Calculated properties

| Crystal | Space group | System | Method | Remark | Result |
|---|---|---|---|---|---|
| cyclo[C(CH2CH3)CH2CH2CH2CH2]* → cyclo[C(CH2CH3)CH2CH2CH2CH]* + H* on Rh(211) | - | - | harmonic transition-state theory on rev-vdW-DF2 | this method missed its lab check on barriers | log10 k_f(200 °C) in s⁻¹ 13.0; log10 k_f(300 °C) in s⁻¹ 13.1; log10 k_f(400 °C) in s⁻¹ 13.1; log10 of the backward rate constant in site⁻¹ s⁻¹ at 300 °C and unit coverages 6.3 |
| O vacancy near the interface of amorphous Al2O3 on bixbyite In2O3(001) | - | 4.7 Å into the bixbyite In2O3 from interface 1, at a site bonded to 4 In | HISS | one site in one model; the same calculation in HSE06 missed its lab check | +2/+1 ionization level above the VBM of bixbyite In2O3 3.31 eV; +1/0 ionization level above the VBM of bixbyite In2O3 3.39 eV |
| α-Al2O3 | R-3c | interstitial Ir, net spin 0 μB at charge +3 and 1 μB at charge +2, in a metastable form at charge +2 | HISS | the same atoms are lower as another defect; this method missed its lab check | (3+/2+) thermodynamic transition level above the valence band edge 5.28 eV; (3+/2+) thermodynamic transition level below the conduction band edge 4.16 eV |
| Ru(0001) (clean surface) | - | reaction Ru(PhEt)(Et-chd) → Ru(PhEt)* + Et-chd* (Ru(PhEt)(Et-chd) = (1-ethyl-1,4-cyclohexadiene)(ethylbenzene)ruthenium) at a full inhibitor layer of pyridine (bound by pyridine → pyridine*; 2.5 per nm²), less one molecule per cell,, lateral cell area 1.57 nm², under 10 Pa of gas | transition-state theory on rev-vdW-DF2//r2SCAN+rVV10 | not checked against measurements; from a constrained structure, not a true saddle; the top may be a constrained point on the way into the layer; with estimated vibrations | Arrhenius activation energy for reaction from the adsorbed state (250 °C) 0.62 eV; log10(k/s⁻¹) from the adsorbed state at 250 °C 7.1; base-10 logarithm of the reverse rate coefficient in s⁻¹ at 250 °C -1.5; log10 of the reaction probability per surface collision at 250 °C 0.0 |
| gas-phase reaction IrHCl2 → IrCl + HCl | - | - | transition-state theory on CCSD(T)//PBE0-D3(BJ) | not checked against measurements; the saddle lies below the separated products; spin-orbit coupling is treated only roughly; the program warned about an electronic state | base-10 logarithm of the high-pressure limiting rate constant (in s⁻¹) at 200 °C -6.8; base-10 logarithm of the high-pressure limiting rate constant (in s⁻¹) at 300 °C -2.8; base-10 logarithm of the high-pressure limiting rate constant (in s⁻¹) at 400 °C 0.0 |
| surface reaction CH2CNC_ads → CH2C_ads + CN_ads at the Co/Si-terminated (100) surface of CoSi | - | - | optB88-vdW//rev-vdW-DF2 | not checked against measurements | energy of reaction with all species adsorbed separately 0.41 eV |
| gas-phase dissociation MgMe2 → MgMe + CH3 | - | - | ωB97M-V//ωB97X-D3(BJ) | not checked against measurements | bond dissociation energy (BDE) at 0 K 2.81 eV |
| amorphous WO3 with 4.1 OH per nm² (a model of tungsten's native oxide) | - | reaction SiMe3(NMe2) → SiMe3* + NMe2* (SiMe3(NMe2) = (dimethylamino)trimethylsilane), 1.46 nm² cell, gas at 10 Pa | transition-state theory on HSE06-D3(BJ)//r2SCAN+rVV10 | r2SCAN+rVV10 missed its lab check on sticking probabilities; one patch of a glass that a learned potential made; the product can fall back, so it assumes a further step that takes 1 s; with estimated vibrations | log10 of the net rate per site in s⁻¹ at 150 °C, for this reaction in the absence of competing ones -4.4; log10 of the net rate per site in s⁻¹ at 250 °C, for this reaction in the absence of competing ones -5.2; log10 of the net rate per site in s⁻¹ at 350 °C, for this reaction in the absence of competing ones -6.6; log10 of the net rate per site in s⁻¹ at 450 °C, for this reaction in the absence of competing ones -7.7 |
| bare Pd(111) | - | surface Pd atom (bonded to 9 Pd, and to O of the adsorbate; 0.1 Å above the adsorbate-free surface's top heavy atom) beside the adsorbed product of the step MoO2Cl2 → MoO2Cl* + Cl*, coverage 0.95 per nm² | PBEsol ΔSCF on r2SCAN+rVV10 geometries | its lab check passed, but had no case like this; the product may have lower forms | E_B(Pd 3d5/2) (E_F = 0, calibrated to one experimental line) 335.03 eV; ΔBE(Pd 3d5/2) vs. the substrate peak -0.05 eV |
| bare Mo(110) slab | - | surface Mo atom (bonded to 10 Mo, and to C of the adsorbate; level with the adsorbate-free surface's top heavy atom) beside intact adsorbed benzaldehyde, adsorbate coverage of 0.89 per nm² | PBEsol ΔSCF on r2SCAN+rVV10 geometries | its lab check passed, but had no case like this | E_B(Mo 3d5/2) (E_F = 0, calibrated to one experimental line) 227.71 eV; ΔBE(Mo 3d5/2) vs. the substrate peak -0.19 eV |
| the gas-phase dissociative ionization e⁻ + AsFBr → AsF + Br⁺ + 2 e⁻ | - | - | r2SCAN-D4//ωB97X-D3(BJ) | not checked against measurements | reaction threshold energy from thermochemistry at 0 K 14.69 eV |
| heavily doped SiGe (F-43m) with 0.926% substitution of Ge by Bi ([Bi] = 2.2×10²⁰ cm⁻³) | - | chemically ordered alloy, periodic neutral impurities, r2SCAN lattice of the undoped host, spin-orbit coupling neglected | r2SCAN | not checked against measurements | shift of the valence band maximum on doping, referenced to the host atomic cores -0.010 eV; VBM spectral weight 100 %; VBM weight on Bi 0.6 %; CBM shift upon doping, with host-core alignment -0.030 eV; remaining spectral weight at the bottom of the conduction band 97 %; bismuth character of the conduction band edge 2.1 % |
| D022 Al3V | - | tetragonal D0_22-ordered, space group I4/mmm (No. 139) | RPBE | not checked against measurements | ballistic-limit conductance per cross-sectional area, current crossing the (001) plane 0.115 ×10¹⁵ S/m²; ballistic-limit conductance per cross-sectional area, current crossing the (100) plane 0.0861 ×10¹⁵ S/m²; ballistic-limit conductance per cross-sectional area, current crossing the (110) plane 0.0828 ×10¹⁵ S/m²; ballistic-limit conductance per cross-sectional area, current crossing the (101) plane 0.0949 ×10¹⁵ S/m²; ballistic-limit conductance per cross-sectional area, current crossing the (111) plane 0.0891 ×10¹⁵ S/m²; average Sharvin conductance per unit area over all plane orientations 0.0985 ×10¹⁵ S/m² |
| a free-standing (111) film of 3 cation layers cut from polar orthorhombic (Pca21) Hf0.5Zr0.5O2 | - | polar axis c, Hf and Zr in alternate planes, with 4 × (O replaced by 2 F) on each face per 45 Å² cell | r2SCAN+rVV10 | not checked against measurements; it may have no barrier to the lower form; only metastable | mean d(M–O_3c) at the P⁻ surface 2.07 Å; average Bader charge of 3-fold cation-coordinated oxygen at the negatively polarized surface -1.30 e; mean d(M–O_4c) at the P⁻ surface 2.26 Å; average Bader charge of 4-fold cation-coordinated oxygen at the negatively polarized surface -1.35 e |
| amorphous In-Ga-Zn oxide (In:Ga:Zn = 4:1:1) | - | O atom (bonded to 4 In; 3.27 Å from the defect) at interstitial H (charge -1; as H on metal; nearest metals In at 1.8 Å, In at 2.1 Å, Zn at 2.2 Å, Zn at 2.8 Å and Ga at 3.0 Å) | r2SCAN | such values missed their lab check; a learned potential made the glass; the structure isn't a minimum in HSE06; usually not the lowest form at this charge | ¹⁷O quadrupolar coupling constant C_Q -2.68 MHz; electric field gradient asymmetry parameter 0.36 |
| orthorhombic La2SnZn5 | Cmcm, #63 | r²SCAN geometry, a < c < b setting | PBEsol | - | resistivity–mean free path product for transport along a, constant-λ approximation 20.0 ×10⁻¹⁶ Ω m²; ρ₀λ product along b (constant mean free path approximation) 37.3 ×10⁻¹⁶ Ω m²; c-axis ρ₀λ figure of merit in the constant-mean-free-path approximation 27.8 ×10⁻¹⁶ Ω m²; ratio λ/⟨σ⟩ of mean free path to direction-averaged conductivity (constant λ) 26.6 ×10⁻¹⁶ Ω m² |
| gaseous Mo(NH2O)(OH)I2 | - | - | PW6B95-D3(BJ)//ωB97X-D3(BJ) | the singlet is spin-contaminated, so the true gap may be twice this | E_S − E_T 31.1 kJ/mol |
| amorphous InGaZnO4 with a low mass density of 5.24 g cm⁻³ | - | O atom (bonded to 2 In and 1 Ga; 2.93 Å from the defect) at interstitial H (charge -1; as H on metal; nearest metals Zn at 1.7 Å, Zn at 1.8 Å, Zn at 3.5 Å, Ga at 3.6 Å and In at 3.7 Å) | LAK on r2SCAN geometries | such values missed their lab check; a learned potential made the glass; usually not the lowest form at this charge; includes a lasting rearrangement of the glass | ¹⁷O quadrupolar coupling constant C_Q 4.64 MHz |
| neutral Ar atom interacting with a neutral Pt atom in vacuum | - | lowest-lying state found, measured from the free-atom dissociation limit | scalar-relativistic ωB97M-V | not checked against measurements | interaction energy ΔE_int at 0.3 Å 8116.0 eV; interaction energy ΔE_int at 0.35 Å 5451.5 eV; interaction energy ΔE_int at 0.4 Å 3772.3 eV; interaction energy ΔE_int at 0.45 Å 2664.4 eV; interaction energy ΔE_int at 0.5 Å 1926.8 eV; interaction energy ΔE_int at 0.6 Å 1077.7 eV |
| second transition state in the aqueous cleavage of the Sn-O bond of Sn(CH3)(OH)2-OSn(OH)2CH3 (a cluster model of a tin-oxo resist) by oxalic acid | - | 3 further explicit waters, etchant at 1 mol/L, a path on which the metal first binds the new group; at this point: Sn-O forms | ωB97M-V/SMD//B3LYP-D4 | - | Wiberg bond order (WBO) of the tin–oxygen bond to the leaving group 0.73; net atomic charge of the tin centre from intrinsic atomic orbitals 1.84 e; q_IAO(leaving O) -1.02 e; WBI of the forming Sn–O bond 0.04 |
| rhombohedral Be17Zr2 | R-3m, #166 | structure optimized with r2SCAN | HSE06 + Boltzmann transport with a constant relaxation time | the same calculation in r2SCAN missed its lab check on Hall coefficients for a constant mean free path | low-field Hall coefficient R_0 for H ∥ a at T = 295 K 2.56 ×10⁻¹⁰ m³/C; ordinary weak-field Hall coefficient at 295 K with the field along the c axis (negative for electron-like carriers) 1.22 ×10⁻¹⁰ m³/C; low-field ordinary Hall constant at 295 K, averaged over field directions (positive if hole-like) 2.11 ×10⁻¹⁰ m³/C |
| rutile TiO2 supercell (8 formula units) containing 1 oxygen vacancy and 2 Y substituting for Ti | - | lowest-energy configuration found, relaxed at zero stress, space group Imm2, ideal rutile axes a ≤ b, single domain, clamped, 0 K | r2SCAN+rVV10 with PBEsol's Born charges and ε∞ | this method missed its lab check; undoped rutile TiO2 comes out much too soft | avg. static dielectric constant κ 34.4; ε_a(0) 29.3; static ε_r along b 29.3; static relative permittivity along the c axis 44.5 |
| cubic AlAs4In3 | P-43m, #215 | substitutional iron on the aluminum site (Fe_Al), chemically ordered alloy | DD-RSH-CAM | this method missed its lab check on levels | zero-phonon energy for electron capture at a centre of charge 0 0.72 eV; relaxation energy for electron capture in charge state 0 0.15 eV; average phonon energy for electron capture in charge state 0 24 meV; lower bound on the Huang–Rhys factor S for electron capture in charge state 0 6.1; classical NMP barrier (e⁻ capture, initial charge state 0) 0.56 eV; E_em (radiative e⁻ capture, initial charge 0) 0.57 eV |
| gas-phase dissociative ionization e⁻ + MoCp(CO) → MoCp + CO⁺ + 2 e⁻ | - | - | PBE0-D3(BJ)//ωB97X-D3(BJ) | not checked against measurements; a ground state's spin is unsure | reaction threshold energy from thermochemistry at 0 K 16.32 eV |